Relaxed structures from a DFT study of these cases:
- a Ga vacancy with added 3 H near the interface of Al2SiO5 on GaN(0001)
- a Ga vacancy near the interface of Al2SiO5 on GaN(0001)

They can include metastable forms and reference structures, such as a clean host or a free molecule. Learned potentials proposed many of the starting structures, and made any amorphous part.

A periodic cell (Al30Ga74H7N75O76Si15, charge +2), relaxed in r2SCAN:
277
Lattice="11.4785 0 0 -0.4415 11.47 0 0.5053 -0.5656 23.5528" pbc="T T T"
N 3.601 0.924 0.042
N 8.1 5.543 0.04
N 10.305 7.845 0.038
N 1.013 10.136 0.038
N 0.483 1.665 0.054
N 2.702 3.95 0.075
N 9.406 10.882 0.061
Ga 8.483 0.734 0.483
Ga 5.401 1.476 0.505
Ga 7.58 3.726 0.54
N 4.969 6.285 0.514
Ga 3.594 7.583 0.532
Ga 10.703 3.004 0.643
Ga 4.493 4.44 0.596
Ga 1.44 5.29 0.632
Ga 9.904 6.004 0.602
Ga 6.785 6.855 0.578
Ga 5.885 9.845 0.56
Ga 2.824 10.573 0.615
Ga 2.251 2.183 0.699
Ga 0.594 8.336 0.66
Ga 8.968 9.094 0.701
Ga -0.312 11.384 0.719
N 8.489 0.686 2.47
N 5.417 1.432 2.487
N 7.613 3.732 2.507
N 5.868 9.882 2.518
N 2.303 2.187 2.623
N 10.708 2.974 2.592
N 4.508 4.434 2.617
N 1.451 5.287 2.582
N 9.86 6.033 2.554
Ga 4.97 6.298 2.561
N 6.818 6.832 2.597
N 3.579 7.621 2.584
N 0.569 8.334 2.591
N 8.975 9.109 2.617
N 2.769 10.629 2.568
N -0.324 11.376 2.638
Ga 6.739 0.183 3.175
Ga 3.66 0.93 3.211
Ga 8.931 2.459 3.172
Ga 5.862 3.206 3.181
Ga 2.749 3.981 3.224
Ga 11.165 4.757 3.212
Ga 8.086 5.507 3.164
Ga 1.878 7.054 3.243
Ga 10.283 7.814 3.223
Ga 7.188 8.618 3.195
Ga 4.101 9.368 3.193
Ga 1.021 10.112 3.249
Ga 9.371 10.902 3.22
Ga 0.545 1.694 3.259
N 6.737 0.173 5.143
N 8.943 2.444 5.135
N 5.861 3.207 5.141
N 8.104 5.487 5.109
N 7.191 8.636 5.135
N 3.65 0.931 5.175
N 0.56 1.682 5.209
N 2.745 3.966 5.18
N 11.173 4.737 5.162
N 1.851 7.042 5.18
N 10.275 7.817 5.175
N 4.091 9.387 5.15
N 1.008 10.111 5.204
N 9.383 10.895 5.172
N 4.983 6.307 5.614
Ga 6.869 6.835 5.719
Ga 11.586 -0.098 5.837
Ga 8.492 0.677 5.814
Ga 5.412 1.43 5.802
Ga 2.323 2.182 5.849
Ga 10.705 2.958 5.794
Ga 7.627 3.721 5.765
Ga 4.51 4.432 5.762
Ga 1.447 5.253 5.821
Ga 9.855 6.016 5.774
Ga 3.572 7.65 5.79
Ga 0.555 8.331 5.834
Ga 8.955 9.11 5.795
Ga 5.849 9.866 5.813
Ga 2.767 10.633 5.853
H 5.037 6.371 6.642
N 6.96 6.845 7.619
N 10.714 2.94 7.749
N 7.626 3.707 7.716
N 4.476 4.381 7.734
N 9.87 6.001 7.715
N 3.497 7.689 7.701
N 8.97 9.095 7.749
N 11.571 -0.118 7.805
N 8.483 0.662 7.777
N 5.399 1.443 7.757
N 2.328 2.155 7.827
N 1.448 5.235 7.767
N 0.57 8.326 7.789
N 5.838 9.853 7.778
N 2.756 10.62 7.829
H 4.696 5.305 8.119
Ga 8.072 5.498 8.306
Ga 6.701 0.182 8.416
Ga 0.542 1.662 8.419
Ga 8.952 2.444 8.381
Ga 5.867 3.215 8.355
Ga 2.733 3.95 8.446
Ga 11.168 4.716 8.376
Ga 1.903 7.005 8.433
Ga 10.271 7.787 8.359
Ga 7.177 8.552 8.351
Ga 9.352 10.857 8.444
Ga 3.695 0.906 8.507
Ga 4.085 9.299 8.462
Ga 0.985 10.106 8.459
N 8.093 5.509 10.224
N 6.666 0.147 10.345
N 8.953 2.449 10.344
N 5.854 3.36 10.293
N 11.169 4.712 10.322
N 10.294 7.766 10.291
N 7.19 8.489 10.3
N 0.522 1.65 10.385
N 2.736 3.942 10.399
N 1.88 7.007 10.355
N 4.06 9.268 10.432
N 9.284 10.828 10.423
N 3.67 0.82 10.479
N 4.906 6.233 10.531
N 0.903 10.101 10.486
H 5.665 2.407 10.576
Ga 6.694 6.7 10.832
Ga 5.902 9.732 10.844
Ga 2.32 2.135 10.936
Ga 7.653 3.781 10.867
Ga 9.835 6.002 10.854
Ga 8.405 0.689 10.973
Ga 10.709 2.964 10.99
Ga 1.432 5.249 10.987
Ga 0.546 8.251 10.954
Ga 8.935 8.977 11.018
Ga 2.682 10.496 11.048
Ga 11.451 -0.086 11.064
Ga 4.469 4.505 11.073
Ga 3.626 7.478 11.147
Ga 5.25 0.495 11.708
H 9.069 8.618 12.498
O 5.874 10.472 12.575
O 7.576 3.867 12.705
O 9.805 5.686 12.706
O 6.884 6.451 12.658
O 8.305 1.099 12.837
O 2.213 2.112 12.798
O 0.894 8.169 12.772
O 3.367 10.838 12.82
O 11.055 0.38 12.902
O 5.439 1.877 12.902
O 11.075 3.151 12.898
O 1.182 5.449 12.876
O 4.121 4.184 12.952
O 3.504 7.194 12.962
Al 7.135 2.326 13.439
Al 0.585 1.776 13.528
Al 11.139 4.826 13.493
Al 8.202 5.476 13.495
Al 3.818 2.368 13.658
Al 2.084 6.702 13.809
Al 9.482 0.199 13.88
O 8.068 10.116 13.923
Si 6.404 10.132 14.075
Al 6.356 7.09 14.246
Si 0.529 8.886 14.181
O 1.419 10.232 14.312
Si 2.888 10.937 14.394
Si 4.248 4.846 14.464
O 5.869 8.693 14.496
O 10.481 9.106 14.463
O 8.132 7.108 14.594
O 3.44 1.027 14.754
O 5.534 5.681 14.832
Al 8.836 8.706 14.809
O 8.696 4.533 14.889
O 6.429 -0.243 15.141
O 7.158 2.398 15.108
O 2.895 5.559 15.093
O 1.07 7.595 15.102
O 0.732 1.68 15.197
O 4.091 3.347 15.185
O 11.179 5.236 15.264
O 9.659 0.739 15.471
O 3.551 10.343 15.821
Si 9.741 4.759 16.017
O 8.564 9.29 16.377
Al 11.538 6.763 16.464
Al 1.022 0.807 16.594
Si 6.655 2.462 16.579
Al 5.606 -0.318 16.666
Al 3.567 2.391 16.722
O 5.283 1.551 16.84
O 10.062 3.358 16.823
O 0.748 10.546 16.804
O 1.729 3.504 16.893
Al 2.723 5.036 16.928
O 9.7 6.12 16.946
Al 9.451 1.386 17.008
O 6.552 3.93 17.178
O 2.641 0.975 17.337
O 1.442 6.192 17.424
O 11.109 8.159 17.431
Al 2.64 10.65 17.388
O 3.883 6.639 17.539
O 6.742 6.842 17.548
O 7.742 1.651 17.56
Al 11.681 3.246 17.656
O 3.921 3.878 17.767
Si 8.13 9.742 17.812
O 6.522 10.205 17.757
O 11.279 1.404 17.874
Si 0.376 9.436 17.954
O 9.354 -0.259 18.226
Al 8.43 6.767 18.169
O 2.013 9.062 18.173
O 4.191 10.828 18.21
Si 5.331 6.964 18.284
Al 2.44 7.337 18.404
Al 5.492 4.069 18.527
O 8.414 8.468 18.791
O 11.295 4.165 19.078
O 4.984 8.305 19.123
Al 10.732 0.177 19.25
Al 5.416 10.051 19.188
O 11.265 10.249 19.182
O 8.779 5.339 19.257
O 5.405 5.654 19.348
Al 7.525 1.815 19.417
O 9.174 2.582 19.437
Si 9.762 4.136 19.628
O 6.178 2.918 19.656
O 7.11 0.171 20.023
O 2.225 6.933 20.021
O 10.681 0.924 20.9
O 5.39 9.99 21.034
Al 5.668 5.971 21.077
O 1.771 -0.365 21.301
O 7.673 2.15 21.342
O 1.413 2.572 21.295
O 10.158 3.867 21.257
O 2.387 4.708 21.307
O 9.44 7.287 21.265
O 6.395 7.524 21.286
O 8.077 9.869 21.307
O 4.592 2.463 21.424
O 0.388 6.051 21.45
O 0.27 8.653 21.422
O 2.954 9.03 21.367
Al 9.453 2.193 21.522
Si 6.176 2.949 21.542
Si 2.445 6.336 21.493
Si 6.78 10.8 21.459
Al 0.498 4.236 21.573
O 6.389 4.551 21.636
O 4.123 6.657 21.593
Al 7.987 8.152 21.643
Al 4.62 8.463 21.608
Al 0.836 0.99 21.748
Al 3.064 3.162 21.78
Si 10.923 7.319 21.837
Si 1.546 9.601 21.815
H 4.059 0.375 22.573
H 8.608 4.994 22.572
H 9.922 10.248 22.594
N 7.199 -0.342 23.232
N 9.482 1.946 23.417
N 6.316 2.677 23.431
N 2.325 6.525 23.369
N 11.716 4.173 23.503
N 7.775 8.059 23.548
N 4.653 8.762 23.513

A periodic cell (Al30Ga74H7N75O76Si15, charge +5, net moment 1 μB), relaxed in r2SCAN:
277
Lattice="11.4785 0 0 -0.4415 11.47 0 0.5053 -0.5656 23.5528" pbc="T T T"
N 10.38 7.831 0
N 3.612 0.952 0.113
N 0.495 1.738 0.108
N 2.713 3.992 0.059
N 4.115 9.396 0.076
N 1.036 10.177 0.056
N 9.441 10.904 0.081
N 7.266 8.637 0.233
N 5.07 6.334 0.441
Ga 5.425 1.468 0.537
Ga 4.523 4.467 0.538
Ga 8.502 0.712 0.554
Ga 7.567 3.769 0.566
Ga 1.443 5.319 0.62
Ga 9.865 6.057 0.633
Ga 3.628 7.599 0.57
Ga 5.906 9.838 0.631
Ga 2.279 2.242 0.737
Ga 10.7 3.03 0.736
Ga 0.652 8.354 0.656
Ga 9 9.088 0.66
Ga 2.801 10.639 0.735
Ga -0.296 11.429 0.744
Ga 5.132 6.342 2.381
N 8.502 0.697 2.524
N 5.435 1.464 2.522
N 7.626 3.751 2.523
N 4.543 4.489 2.556
N 1.462 5.325 2.582
N 9.876 6.065 2.575
N 3.643 7.606 2.582
N 0.613 8.348 2.598
N 9.046 9.138 2.617
N 5.855 9.931 2.589
N 0.14 -0.056 2.666
N 2.326 2.235 2.663
N 10.714 3.009 2.66
N 2.778 10.65 2.662
N 6.795 6.825 3.074
Ga 7.241 8.692 3.109
Ga 6.743 0.218 3.229
Ga 8.936 2.471 3.216
Ga 5.857 3.253 3.197
Ga 2.792 4.041 3.224
Ga 8.153 5.481 3.188
Ga 3.675 0.967 3.254
Ga 0.567 1.726 3.293
Ga 11.193 4.796 3.25
Ga 1.929 7.082 3.272
Ga 10.319 7.846 3.252
Ga 4.112 9.362 3.25
Ga 1.019 10.131 3.29
Ga 9.402 10.917 3.256
H 4.489 6.221 4.404
Ga 6.696 6.817 5.04
N 6.74 0.209 5.194
N 3.649 0.96 5.221
N 0.551 1.706 5.243
N 8.945 2.46 5.182
N 5.858 3.241 5.177
N 2.753 4.012 5.199
N 11.173 4.783 5.209
N 8.105 5.486 5.205
N 1.878 7.091 5.236
N 10.28 7.837 5.22
N 7.181 8.67 5.191
N 4.087 9.382 5.226
N 0.995 10.127 5.247
N 9.386 10.897 5.218
N 4.857 6.288 5.353
Ga 8.503 0.686 5.842
Ga 5.413 1.459 5.83
Ga 2.312 2.228 5.841
Ga 10.707 2.994 5.817
Ga 7.624 3.723 5.816
Ga 4.513 4.451 5.838
Ga 1.454 5.301 5.844
Ga 9.841 6.053 5.82
Ga 8.936 9.106 5.826
Ga 5.85 9.898 5.838
Ga 11.584 -0.077 5.869
Ga 3.6 7.653 5.902
Ga 0.552 8.354 5.885
Ga 2.755 10.651 5.866
N 6.674 6.184 7.615
N 6.336 7.297 7.662
N 8.503 0.647 7.825
N 5.375 1.471 7.802
N 2.293 2.218 7.823
N 10.718 2.987 7.791
N 7.647 3.615 7.795
N 4.472 4.391 7.787
N 1.459 5.309 7.818
N 9.872 6.043 7.794
N 3.54 7.695 7.841
N 8.949 9.099 7.817
N 5.796 9.988 7.821
N 11.574 -0.088 7.85
N 0.549 8.359 7.87
N 2.722 10.644 7.853
H 4.716 5.318 8.112
H 4.248 7.061 8.191
Ga 6.709 0.256 8.45
Ga 3.616 0.949 8.445
Ga 0.531 1.695 8.438
Ga 8.997 2.397 8.423
Ga 5.853 3.212 8.416
Ga 11.198 4.752 8.416
Ga 8.255 5.299 8.407
Ga 2.706 3.989 8.454
Ga 1.849 7.078 8.509
Ga 10.27 7.832 8.464
Ga 7.189 8.893 8.489
Ga 4.066 9.43 8.51
Ga 0.973 10.143 8.535
Ga 9.391 10.876 8.489
N 8.052 5.524 10.303
N 6.694 0.205 10.441
N 3.601 0.928 10.424
N 0.489 1.694 10.415
N 8.964 2.476 10.401
N 5.797 3.264 10.361
N 2.73 4.015 10.411
N 11.171 4.772 10.387
N 10.307 7.815 10.43
N 7.123 8.591 10.371
N 1.952 7.07 10.472
N 4.072 9.322 10.463
N 9.304 10.849 10.485
N 0.938 10.162 10.574
O 4.949 6.272 10.704
Ga 2.257 2.211 10.948
Ga 7.587 3.728 10.856
Ga 9.833 6.04 10.938
Ga 6.764 6.805 10.92
Ga 8.458 0.713 11.037
Ga 5.345 1.464 10.982
Ga 10.711 3.01 11.042
Ga 1.444 5.302 11.035
Ga 11.468 -0.044 11.145
Ga 4.473 4.459 11.088
Ga 0.593 8.325 11.081
Ga 8.915 9.033 11.113
Ga 5.812 9.886 11.058
Ga 2.754 10.619 11.147
Ga 3.653 7.611 11.24
H 8.847 8.675 12.596
O 7.443 3.761 12.716
O 2.168 2.088 12.814
O 9.688 5.623 12.776
O 6.917 6.549 12.775
O 8.234 1.072 12.898
O 5.35 1.734 12.864
O 11.087 3.212 12.95
O 4.099 4.176 12.9
O 1.243 5.518 12.927
O 1.019 8.106 12.912
O 5.824 9.626 12.869
O 3.175 10.44 12.902
O 10.981 0.479 12.983
O 3.839 7.267 13.171
Al 6.978 2.204 13.441
Al 8.018 5.274 13.406
Al 11.171 4.898 13.494
Al 0.566 1.822 13.615
Al 3.767 2.106 13.675
Al 2.161 6.762 13.917
Al 5.645 7.143 13.904
Al 9.456 0.366 14.021
O 8.152 10.258 14.141
Si 0.396 8.772 14.295
Si 6.524 9.907 14.267
O 1.008 10.272 14.303
Si 4.192 4.698 14.443
Si 2.63 10.711 14.382
O 10.307 8.545 14.479
O 3.285 0.807 14.729
O 5.453 5.624 14.754
O 6.798 8.322 14.786
O 8.386 4.994 15.05
Al 8.7 8.816 15.029
O 7.104 2.388 15.105
O 4.033 3.195 15.113
O 2.888 5.489 15.089
O 11.096 5.223 15.247
O 1.09 7.579 15.246
O 0.609 1.722 15.312
O 5.89 10.881 15.337
O 9.542 0.763 15.666
O 3.196 9.929 15.679
Si 9.642 4.831 15.979
Al 0.88 0.575 16.549
Si 6.526 2.447 16.554
O 9.936 3.349 16.617
Al 11.539 6.749 16.619
Al 3.407 2.304 16.717
O 8.794 9.041 16.7
O 0.215 10.353 16.718
O 5.162 1.55 16.775
O 1.806 3.431 16.82
Al 6.134 -0.102 16.99
Al 2.759 5.001 16.953
O 9.719 6.153 16.97
Al 9.364 1.49 17.2
O 2.549 0.735 17.255
Al 11.658 3.139 17.347
O 6.619 3.847 17.267
Al 2.882 10.547 17.289
O 7.443 1.306 17.498
O 1.475 6.109 17.475
O 3.88 6.604 17.471
O 6.791 6.807 17.486
O 3.941 3.811 17.719
O 11.227 7.993 17.813
O 11.248 1.373 17.851
O 6.705 10.078 17.937
Si 0.374 9.429 18.024
O 2.054 9.134 18.105
Si 8.278 9.659 18.057
O 4.405 10.802 18.142
Al 8.414 6.62 18.163
Si 5.35 6.893 18.178
Al 2.437 7.358 18.386
O 9.388 -0.345 18.459
Al 5.462 3.978 18.56
O 11.206 4.053 18.779
O 9.064 2.452 18.98
O 5.042 8.21 19.036
O 8.386 8.299 19.062
O 8.707 5.179 19.177
Al 5.462 9.895 19.238
Al 10.839 0.211 19.304
O 5.422 5.609 19.261
O 11.374 10.283 19.284
Si 9.728 3.967 19.401
Al 7.455 1.704 19.455
O 6.081 2.774 19.663
O 2.339 7.066 20.052
O 7.038 0.099 20.153
O 10.683 1.023 20.924
Al 8.29 8.107 20.901
Al 5.663 5.96 20.97
O 10.112 3.722 21.053
O 3.017 4.778 21.118
O 9.709 7.174 21.13
O 5.655 9.645 21.052
O 7.738 2.219 21.249
O 1.415 2.755 21.342
O 2.994 9.413 21.28
O 8.241 9.825 21.284
O 1.644 -0.261 21.363
O 0.581 5.924 21.42
Si 2.643 6.305 21.435
O 7.002 6.989 21.361
O 0.442 8.596 21.419
O 4.572 2.223 21.494
Si 6.111 2.846 21.544
Si 6.892 10.667 21.524
O 6.096 4.452 21.611
O 4.298 6.919 21.566
Al 9.442 2.14 21.675
Al 0.318 4.186 21.655
Al 0.828 1.142 21.813
Al 3.158 3.198 21.761
Si 11.128 7.246 21.81
Al 4.42 8.671 21.812
Si 1.539 9.723 21.835
H 8.832 4.823 22.471
H 4.065 0.413 22.645
H 9.938 10.287 22.613
N 7.242 -0.374 23.244
Ga 7.256 6.371 23.3
N 2.411 6.527 23.309
N 6.347 2.648 23.413
N 9.477 1.954 23.508
N 11.659 4.192 23.537
N 8.619 4.98 23.46

A periodic cell (Al30Ga74H7N75O76Si15, charge +3, net moment 1 μB), relaxed in r2SCAN:
277
Lattice="11.4785 0 0 -0.4415 11.47 0 0.5053 -0.5656 23.5528" pbc="T T T"
N 8.134 5.521 0.031
N 3.621 0.924 0.062
N 0.504 1.666 0.092
N 2.718 3.95 0.088
N 10.328 7.829 0.061
N 1.035 10.124 0.065
N 9.428 10.871 0.083
Ga 8.503 0.708 0.527
Ga 5.424 1.466 0.514
N 4.989 6.284 0.46
Ga 3.595 7.585 0.511
Ga 7.604 3.727 0.586
Ga 4.52 4.419 0.565
Ga 9.919 5.999 0.637
Ga 6.825 6.847 0.554
Ga 5.91 9.83 0.586
Ga 2.839 10.576 0.649
Ga 2.275 2.185 0.726
Ga 10.741 3 0.706
Ga 1.452 5.291 0.653
Ga 0.609 8.329 0.694
Ga 8.985 9.079 0.717
Ga -0.291 11.377 0.744
Ga 4.991 6.298 2.435
N 8.503 0.684 2.501
N 5.429 1.437 2.498
N 7.623 3.738 2.545
N 5.877 9.876 2.543
N 2.318 2.192 2.65
N 10.724 2.982 2.638
N 4.525 4.432 2.586
N 1.456 5.294 2.606
N 9.858 6.029 2.592
N 6.834 6.83 2.578
N 3.591 7.612 2.567
N 0.579 8.327 2.625
N 8.985 9.102 2.636
N 2.782 10.623 2.6
N -0.312 11.375 2.662
Ga 6.747 0.185 3.19
Ga 3.674 0.929 3.231
Ga 8.942 2.459 3.203
Ga 5.865 3.212 3.203
Ga 2.768 3.994 3.238
Ga 8.08 5.516 3.217
Ga 7.198 8.61 3.218
Ga 4.11 9.35 3.219
Ga 9.384 10.893 3.245
Ga 0.558 1.693 3.285
Ga 11.173 4.769 3.26
Ga 1.9 7.06 3.28
Ga 10.292 7.811 3.262
Ga 1.026 10.107 3.276
H 4.851 6.242 4.402
N 6.743 0.189 5.152
N 3.65 0.93 5.197
N 0.555 1.689 5.23
N 8.952 2.449 5.162
N 5.856 3.211 5.164
N 2.749 3.987 5.2
N 11.162 4.763 5.212
N 8.059 5.504 5.187
N 1.882 7.061 5.231
N 10.274 7.814 5.22
N 7.18 8.631 5.161
N 4.091 9.357 5.188
N 1 10.106 5.23
N 9.387 10.889 5.194
N 4.95 6.274 5.409
Ga 8.502 0.676 5.827
Ga 5.414 1.433 5.821
Ga 2.319 2.199 5.842
Ga 10.709 2.973 5.82
Ga 7.622 3.706 5.798
Ga 4.513 4.43 5.827
Ga 1.446 5.275 5.849
Ga 9.822 6.026 5.833
Ga 6.781 6.842 5.76
Ga 8.949 9.107 5.826
Ga 5.847 9.888 5.816
Ga 11.588 -0.094 5.858
Ga 3.62 7.612 5.864
Ga 0.554 8.33 5.879
Ga 2.761 10.622 5.857
N 6.663 7.2 7.624
N 11.584 -0.091 7.827
N 8.51 0.641 7.796
N 5.377 1.451 7.782
N 2.307 2.204 7.816
N 10.724 2.974 7.782
N 7.639 3.594 7.751
N 4.481 4.378 7.76
N 1.447 5.289 7.81
N 9.802 6.009 7.789
N 3.584 7.652 7.801
N 0.555 8.326 7.849
N 8.976 9.124 7.786
N 5.794 9.987 7.77
N 2.729 10.616 7.834
H 4.876 5.264 8.099
H 4.323 7.035 8.133
Ga 6.719 0.237 8.427
Ga 3.627 0.923 8.435
Ga 0.54 1.687 8.429
Ga 8.994 2.395 8.407
Ga 5.855 3.202 8.404
Ga 2.727 3.99 8.443
Ga 11.168 4.754 8.414
Ga 10.245 7.805 8.428
Ga 7.176 8.825 8.413
Ga 8.141 5.292 8.46
Ga 1.882 7.057 8.487
Ga 4.09 9.391 8.474
Ga 0.969 10.12 8.505
Ga 9.395 10.868 8.478
N 6.495 6.256 8.577
N 7.14 8.604 10.329
N 6.702 0.198 10.398
N 3.611 0.902 10.419
N 0.495 1.679 10.399
N 8.982 2.434 10.38
N 5.811 3.243 10.357
N 2.741 3.986 10.396
N 11.207 4.753 10.378
N 8.169 5.416 10.394
N 1.949 7.059 10.447
N 10.297 7.792 10.379
N 4.091 9.295 10.421
N 0.935 10.147 10.523
N 9.316 10.832 10.467
Ga 6.708 6.72 10.576
O 4.86 6.225 10.834
Ga 2.262 2.191 10.928
Ga 7.614 3.683 10.878
Ga 9.869 6.022 10.946
Ga 8.462 0.683 11.013
Ga 5.362 1.441 10.974
Ga 10.716 3.002 11.025
Ga 1.467 5.285 11.023
Ga 0.569 8.31 11.014
Ga 5.844 9.862 11.012
Ga 11.472 -0.059 11.121
Ga 4.476 4.423 11.103
Ga 8.896 8.998 11.076
Ga 2.76 10.576 11.092
Ga 3.639 7.605 11.239
H 8.945 8.698 12.574
O 7.463 3.746 12.733
O 6.908 6.54 12.661
O 2.155 2.093 12.79
O 9.741 5.656 12.793
O 0.902 8.038 12.838
O 5.774 9.884 12.833
O 3.053 10.21 12.839
O 8.239 1.08 12.871
O 5.355 1.707 12.863
O 11.08 3.221 12.94
O 4.078 4.095 12.914
O 1.283 5.477 12.93
O 10.994 0.486 12.966
O 3.825 7.268 13.18
Al 8.028 5.318 13.325
Al 6.983 2.199 13.437
Al 11.188 4.904 13.506
Al 0.562 1.838 13.595
Al 3.752 2.063 13.663
Al 5.66 7.072 13.81
Al 2.188 6.732 13.909
Al 9.458 0.361 13.982
O 8.138 10.267 14.076
Si 0.327 8.691 14.224
Si 6.495 9.961 14.233
O 0.908 10.196 14.269
Si 2.552 10.592 14.306
Si 4.196 4.646 14.441
O 10.26 8.439 14.543
O 3.24 0.685 14.59
O 5.462 5.575 14.709
O 6.74 8.339 14.67
O 8.382 5.077 15.001
Al 8.634 8.811 14.976
O 7.12 2.401 15.099
O 4.019 3.141 15.124
O 2.915 5.471 15.095
O 1.1 7.551 15.173
O 0.646 1.831 15.299
O 11.089 5.258 15.266
O 5.92 10.888 15.384
O 9.596 0.801 15.608
O 3.142 9.856 15.618
Si 9.601 4.894 15.977
Al 1.007 0.738 16.558
Si 6.603 2.498 16.567
O 9.916 3.399 16.591
Al 11.522 6.79 16.559
O 8.639 9.277 16.586
O 5.229 1.623 16.831
Al 3.488 2.424 16.794
O 0.652 10.501 16.787
O 1.842 3.504 16.86
Al 6.116 -0.056 17.015
Al 2.769 5.073 16.957
O 9.69 6.205 16.982
O 2.665 0.892 17.227
Al 9.405 1.46 17.171
O 6.676 3.921 17.246
Al 2.748 10.566 17.177
Al 11.653 3.227 17.279
O 1.477 6.2 17.434
O 7.519 1.39 17.508
O 3.902 6.601 17.492
O 6.783 6.865 17.642
O 11.187 8.144 17.616
O 4 3.906 17.736
O 11.3 1.432 17.817
Si 0.442 9.474 18.027
O 4.311 10.79 18.038
Si 8.26 9.716 18.055
O 6.66 10.174 18.072
O 2.089 9.117 18.189
Al 8.468 6.74 18.281
Si 5.326 6.905 18.28
O 9.407 -0.246 18.369
Al 2.472 7.372 18.403
Al 5.539 4.057 18.554
O 11.27 4.159 18.712
O 9.186 2.527 18.994
O 8.514 8.402 18.972
O 4.843 8.206 19.12
Al 5.291 9.877 19.174
O 11.359 10.329 19.244
Al 10.834 0.264 19.27
O 8.796 5.254 19.252
Si 9.835 4.045 19.422
O 5.389 5.628 19.364
Al 7.583 1.866 19.473
O 6.186 2.896 19.669
O 2.233 6.942 20.016
O 7.248 0.351 20.257
O 10.719 0.978 20.929
O 10.308 3.737 21.032
O 5.429 9.996 20.973
Al 5.648 6.001 21.09
O 7.872 2.475 21.266
O 1.476 2.564 21.317
O 2.424 4.708 21.307
O 9.461 7.229 21.3
O 6.397 7.547 21.265
O 8.105 9.844 21.326
O 1.79 -0.364 21.354
O 0.298 8.63 21.446
O 2.981 9.067 21.367
O 4.652 2.491 21.451
Si 6.24 2.997 21.546
O 0.42 6.027 21.457
Si 2.439 6.34 21.489
Si 6.825 10.788 21.49
Al 0.554 4.213 21.597
O 6.375 4.598 21.648
O 4.115 6.69 21.607
Al 8.014 8.13 21.627
Al 4.63 8.487 21.642
Al 9.556 2.207 21.666
Al 0.878 1 21.789
Al 3.115 3.168 21.793
Si 1.563 9.596 21.841
Si 10.947 7.295 21.858
H 4.068 0.368 22.595
H 8.637 4.967 22.562
H 9.936 10.239 22.616
N 7.222 -0.365 23.261
N 6.375 2.658 23.408
N 2.328 6.52 23.375
N 9.512 1.936 23.499
N 11.719 4.158 23.51
N 7.796 8.05 23.542
N 4.673 8.774 23.526
